Simulation summary

rutile nickelous fluoride (P4_2/mnm, tetragonal), +1.6% (001) biaxial strain, out-of-plane dimension fixed by MACE-MPA-0 (machine-learned potential) => energy difference ΔE with respect to the unstrained lattice 3.610 meV per atom, avg. in-plane stress (+ = tension) 3.191 GPa